## orthorhombic MgMnPt$_2$ in #47, pressurized to 4.5 GPa
PBEsol+DMFT results
maximum long-time d-shell magnetic moment in the paramagnetic phase: 3.908 μ_B
largest instantaneous d-shell magnetic moment: 4.004 μ_B

## IrRhPt4Al4 in C2/m
PBEsol+DMFT results
maximum long-time d-shell magnetic moment in the paramagnetic phase: 0.016 μ_B
largest instantaneous d-shell magnetic moment: 1.093 μ_B
quasiparticle mass enhancement: 1.021

## Hf2Ti2O in P-3m1
PBEsol+DMFT results
maximum long-time d-shell magnetic moment in the paramagnetic phase: 0.191 μ_B
largest instantaneous d-shell magnetic moment: 1.666 μ_B
quasiparticle mass enhancement: 1.206

## hexagonal MoVP in #189, cell parameters taken from NbVP
PBEsol+DMFT results
maximum long-time d-shell magnetic moment in the paramagnetic phase: 0.205 μ_B
largest instantaneous d-shell magnetic moment: 1.854 μ_B
quasiparticle mass enhancement: 1.203

## Ta3Mo2 in I4/mmm
PBEsol+DMFT results
maximum long-time d-shell magnetic moment in the paramagnetic phase: 0.086 μ_B
largest instantaneous d-shell magnetic moment: 1.718 μ_B
quasiparticle mass enhancement: 1.051

## tetragonal Ba$_2$RuRhGe$_2$ in #115, -0.5% uniaxial deformation along [100]
PBEsol+DMFT results
maximum long-time d-shell magnetic moment in the paramagnetic phase: 0.057 μ_B
largest instantaneous d-shell magnetic moment: 1.430 μ_B
quasiparticle mass enhancement: 1.043

## tetragonal NbFePtPd in #119
PBEsol+DMFT results
maximum long-time d-shell magnetic moment in the paramagnetic phase: 2.005 μ_B
largest instantaneous d-shell magnetic moment: 2.442 μ_B

## Ta2VC in P63/mmc, on the lattice of Ta2AlC
PBEsol+DMFT results
maximum long-time d-shell magnetic moment in the paramagnetic phase: 0.987 μ_B
largest instantaneous d-shell magnetic moment: 2.139 μ_B
quasiparticle mass enhancement: 1.651

## RhAsO4 in Cmmm, on the lattice of RhSbO4
PBEsol+DMFT results
maximum long-time d-shell magnetic moment in the paramagnetic phase: 0.042 μ_B
largest instantaneous d-shell magnetic moment: 1.083 μ_B

## orthorhombic Ca$_2$Co$_4$Si$_2$GeSb in #38
PBEsol+DMFT results
maximum long-time d-shell magnetic moment in the paramagnetic phase: 0.153 μ_B
largest instantaneous d-shell magnetic moment: 1.369 μ_B
quasiparticle mass enhancement: 1.308

## cubic LiRh$_2$Sn in #225
PBEsol+DMFT results
maximum long-time d-shell magnetic moment in the paramagnetic phase: 0.000 μ_B
largest instantaneous d-shell magnetic moment: 1.122 μ_B
quasiparticle mass enhancement: 1.133

## Sr2AlFeO6 in Fm-3m
PBEsol+DMFT results
remark: not the ground state
maximum long-time d-shell magnetic moment in the paramagnetic phase: 2.876 μ_B
largest instantaneous d-shell magnetic moment: 3.137 μ_B

## orthorhombic ordered Ta$_{1.5}$Nb$_{1.5}$Pt in #25
PBEsol+DMFT results
maximum long-time d-shell magnetic moment in the paramagnetic phase: 0.161 μ_B
largest instantaneous d-shell magnetic moment: 1.735 μ_B
quasiparticle mass enhancement: 1.071

## Ti2SiO6 in C2
PBEsol+DMFT results
maximum long-time d-shell magnetic moment in the paramagnetic phase: 0.000 μ_B
largest instantaneous d-shell magnetic moment: 1.194 μ_B

## ScVO4 in Cmcm
PBEsol+DMFT results
maximum long-time d-shell magnetic moment in the paramagnetic phase: 0.032 μ_B
largest instantaneous d-shell magnetic moment: 1.472 μ_B

## monoclinic ordered InTa$_{0.5}$Nb$_{0.5}$O$_4$ in #3
PBEsol+DMFT results
maximum long-time d-shell magnetic moment in the paramagnetic phase: 0.050 μ_B
largest instantaneous d-shell magnetic moment: 1.355 μ_B

## orthorhombic WRuAl$_2$ in #63
PBEsol+DMFT results
maximum long-time d-shell magnetic moment in the paramagnetic phase: 0.091 μ_B
largest instantaneous d-shell magnetic moment: 1.466 μ_B
quasiparticle mass enhancement: 1.063

## trigonal LaScNi$_2$Sn$_2$ in #164, pressurized to 3 GPa
PBEsol+DMFT results
maximum long-time d-shell magnetic moment in the paramagnetic phase: 0.057 μ_B
largest instantaneous d-shell magnetic moment: 0.986 μ_B
quasiparticle mass enhancement: 1.178

## orthorhombic YCo$_2$SiAs in #42
PBEsol+DMFT results
maximum long-time d-shell magnetic moment in the paramagnetic phase: 0.343 μ_B
largest instantaneous d-shell magnetic moment: 1.395 μ_B
quasiparticle mass enhancement: 1.595

## tetragonal TiNbO$_4$ in #119
PBEsol+DMFT results
maximum long-time d-shell magnetic moment in the paramagnetic phase: 0.810 μ_B
largest instantaneous d-shell magnetic moment: 1.360 μ_B

## hexagonal Sc$_2$Ni$_2$Te in #187
PBEsol+DMFT results
maximum long-time d-shell magnetic moment in the paramagnetic phase: 0.102 μ_B
largest instantaneous d-shell magnetic moment: 1.000 μ_B
quasiparticle mass enhancement: 1.205

## tetragonal Co$_5$Al$_4$Ge in #123, -0.5% uniaxial deformation along [001]
PBEsol+DMFT results
maximum long-time d-shell magnetic moment in the paramagnetic phase: 0.280 μ_B
largest instantaneous d-shell magnetic moment: 1.340 μ_B
quasiparticle mass enhancement: 1.480

## cubic CoMn$_7$ in #225, cell parameters taken from CoNi$_7$
PBEsol+DMFT results
maximum long-time d-shell magnetic moment in the paramagnetic phase: 0.691 μ_B
largest instantaneous d-shell magnetic moment: 2.132 μ_B
quasiparticle mass enhancement: 1.810

## monoclinic Sn$_2$NbTe$_6$ in #12
PBEsol+DMFT results
maximum long-time d-shell magnetic moment in the paramagnetic phase: 0.150 μ_B
largest instantaneous d-shell magnetic moment: 1.771 μ_B
quasiparticle mass enhancement: 1.048